Computed values

Crystal, System, Theory, Remark, Quadrupole coupling C_Q of ⁷¹Ga [MHz]
amorphous gallium zinc oxide with an atomic Ga:Zn ratio of 5:1, "Ga atom (bonded to 5 O; 3.96 Å from the defect) at an O vacancy with one H 2.2 Å away (charge -1; as H on metal; the missing O was bonded to 2 Ga and 1 Zn; the metals nearest to the vacant site are Ga at 1.6 Å, Ga at 1.7 Å, Zn at 2.4 Å, Ga at 3.0 Å and Ga at 3.1 Å)", HSE06 on r²SCAN geometries, such values missed their lab check; a learned potential made the glass; metals trap two of the electrons, 5.5
amorphous In-Ga oxide (In:Ga = 1:2), "Ga atom (bonded to 4 O; 3.82 Å from the defect) at an O vacancy holding one H (charge -1; as H on metal; the missing O was bonded to 1 In and 2 Ga; nearest metals Ga at 1.6 Å, In at 1.7 Å, Ga at 2.1 Å, Ga at 3.2 Å and Ga at 3.8 Å)", LAK on r²SCAN geometries, "such values missed their lab check; a learned potential made the glass; metals trap two of the electrons, and in HSE06 such forms are almost never as stable as charge +1", -10.0